Simulation summary

With PBEsol, we obtain for AlB3As2P2 (No. 42) a bulk modulus of 127 GPa.
With PET-MAD-S 1.6 (machine-learned potential), we obtain for Hf4PdPt3Ge4 (P-43m) a bulk modulus of 151 GPa.
Calculations on In6P2As3Sb (P-4m2) with PBEsol yield a bulk modulus of 56 GPa.
Calculations on AuAgCu2 (No. 139) with PBEsol yield a bulk modulus of 155 GPa.
With PBEsol, we obtain for YHfAs (No. 129) a bulk modulus of 104 GPa.
With PBEsol, we obtain for Hf2Zr3In (P4/mmm) a bulk modulus of 100 GPa.
Calculations on Ti4N (No. 221) with PET-OMAD-S (machine-learned potential) yield a bulk modulus of 152 GPa.
Calculations on TiRhAl2 (No. 187) with PBEsol yield a bulk modulus of 138 GPa.
With PBEsol, we obtain for HgGa2Se2 (No. 166) (remark: doubtful: it relaxed to a cell whose proportions differ from the given one's by over 8%) a bulk modulus of 21 GPa.
With rVV10, we obtain for MnNiSe2 (No. 115) a bulk modulus of 50 GPa.
With EAM (force field), we obtain for TiFe2Co2Au (No. 44) a bulk modulus of 182 GPa.
With PBEsol, we obtain for TiW5Al2C4 (No. 156) a bulk modulus of 239 GPa.
With PBEsol, we obtain for Ta2W3Nb2 (No. 166) a bulk modulus of 247 GPa.
Calculations on Ti3Fe3Ir3InGa2 (Imm2) with PBEsol yield a bulk modulus of 227 GPa.
With MACE-MPA-0 (machine-learned potential), we obtain for Cd2PCl2 (No. 12) (remark: doubtful: it relaxed to a cell whose proportions differ from the given one's by over 8%) a bulk modulus of 31 GPa.
With HSE06, we obtain for TiNbMoCu (No. 216) a bulk modulus of 184 GPa.